At the DFT (PBEsol) level, the CoRh (11-20) surface (R-3m, rhombohedral) (3.9 Å thin film) shows a mean nearest-neighbor separation of 2.400 angstrom, a film thickness (nucleus to nucleus) of 2.485 angstrom and a minimum distance between any two atoms of 2.220 angstrom.